Y2ScIrGa3Ge2 [Amm2]
functional: DFT (r2SCAN)
bulk modulus K: 103 GPa

IrZnBa3O6 [C2/c, #15]
functional: DFT (r2SCAN)
bulk modulus K: 98 GPa

Ga2Rh3Ni3 [Pmmm, #47]
functional: DFT (r2SCAN)
bulk modulus K: 209 GPa

Sc4Pd2PtAg [R-3m]
functional: DFT (r2SCAN)
bulk modulus K: 118 GPa

Sc8CTe4S3 [R-3m, #166]
functional: DFT (r2SCAN)
bulk modulus K: 87 GPa

Al2FeF9 [P-3m1, #164]
functional: r2SCAN+U
bulk modulus K: 128 GPa

Ta4FePt [P4/mcc]
functional: DFT (r2SCAN)
bulk modulus K: 229 GPa

AgBSe2 [C2/c, #15]
functional: DFT (r2SCAN)
bulk modulus K: 47 GPa

Al2Ga3Ag6 [R-3m, #166]
functional: DFT (r2SCAN)
bulk modulus K: 93 GPa

Sr2Cu2SbAs [P-6m2]
functional: DFT (r2SCAN)
bulk modulus K: 58 GPa

CaLaPd2P2 [P-3m1]
functional: DFT (r2SCAN)
bulk modulus K: 95 GPa

leningradite (V2Cu3PbO8Cl2)
functional: DFT (r2SCAN)
bulk modulus K: 92 GPa